{"formula": "parallel bilayer of MgCl2 on H-MoTe2 in AbA CaB stacking", "case": "sites lettered from the bottom, anions in capitals, strained to a common lattice", "xc": "optB86b-vdW", "remark": "not checked against measurements; sensitive to the choice of valence shells", "ΔE relative to AbA BcA stacking [meV per unit cell]": 7.66, "vertical separation between the closest atomic planes of neighboring layers [angstrom]": 3.461}
{"formula": "a parallel bilayer of HfS2 on H-MoTe2 in AbA CaB stacking", "case": "sites lettered from the bottom, anions in capitals, strained to a common lattice", "xc": "HSE06-D3(BJ) on r2SCAN+rVV10 geometries", "remark": "not checked against measurements; sensitive to the layer spacing, which this method didn't relax", "ΔE relative to AbA BcA stacking [meV per unit cell]": 43.75}
{"formula": "parallel bilayer of PtS2 on H-MoTe2 with its upper layer shifted 5/12 of the cell's long diagonal from AbA AbC stacking", "case": "sites lettered from the bottom, anions in capitals, strained to a common lattice, AbA BcA is at 1/3", "xc": "r2SCAN+rVV10", "remark": "not checked against measurements", "ΔE relative to AbA BcA stacking [meV per unit cell]": 15.83, "vertical separation between the closest atomic planes of neighboring layers [angstrom]": 3.249, "dipole potential step (upper vacuum relative to lower vacuum) [mV]": -331.6}